Calculated properties

HSE06+D3(BJ) predicts that orthorhombic TeOCl<sub>2</sub> (Pca2<sub>1</sub>) (remark: doubtful: it relaxed to a cell whose proportions differ from the given one's by over 8%) has a computed direct band gap of 4.083 eV.
PBEsol gives orthorhombic strontium lithium silver arsenide Sr<sub>4</sub>Li<sub>3</sub>AgAs<sub>4</sub> (Imm2) (remark: doubtful) an ε<sub>∞</sub> (isotropic average) of 10.09 and a n<sub>avg</sub> (long-wavelength limit, mean over directions) of 3.177.
SevenNet-l3i5 (machine-learned potential) gives orthorhombic PtSi (Pnma) ((100) plane strained biaxially by +3%, remaining dimensions unchanged) a lowest zone-centre optic mode frequency (negative when imaginary) of -43.52 1/cm.
r²SCAN gives monoclinic Au<sub>2</sub>CdSnS<sub>3</sub>Se (Cm) (with the lattice vectors of Ag<sub>2</sub>CdSnS<sub>3</sub>Se) a lowest zone-centre optic mode frequency (negative when imaginary) of 17.32 1/cm.
LDA gives tetragonal sodium lithium selenide NaLiSe (P4/nmm) a bulk modulus B of 36 GPa.
PET-OMat-S (machine-learned potential) predicts that TiGe3C4 (R3m) (remark: without LO-TO splitting) has a highest Γ-point phonon frequency of 732 1/cm.
HSE06+D3 gives rhombohedral scandium silver telluride ScAgTe<sub>2</sub> (R3m) a computed direct band gap of 1.830 eV and a ΔE relative to P-3m1 of -5.84 meV per atom.
PBEsol predicts that B4N2PAs (P3m1) (at 6 GPa) has a lowest zone-centre optic mode frequency (negative when imaginary) of 128.6 1/cm.